First-principles data

The Nb_Si defect in ordered Ge0.25Si0.75 (P-4m2) (ordered alloy, Wyckoff 2g, site coordination 2 Si + 2 Ge, d_avg = 2.38 Å) was studied in DD-RSH-CAM, where its Nb off-site displacement, q = 0 equals 0.00 Å.